Calculated properties

1. Mg2Na14Te9 [P-3], nitrogen on the tellurium site, at (x, y, z) = (0.05, 0.69, 0.66), Wyckoff 6g: r2SCAN+rVV10 with HSE06 band edges no. of unpaired electrons for defect charge +2 1, no. of unpaired electrons for defect charge +1 2, no. of unpaired electrons for defect charge 0 1, no. of unpaired electrons for defect charge -1 0.00
2. Ca2GeSiN4 [I-4], N vacancy: r2SCAN with HSE06 band edges (remark: further charges may be stable) no. of unpaired electrons for defect charge +3 0.00, no. of unpaired electrons for defect charge +2 1, no. of unpaired electrons for defect charge +1 0.00, no. of unpaired electrons for defect charge 0 1, no. of unpaired electrons for defect charge -1 0.00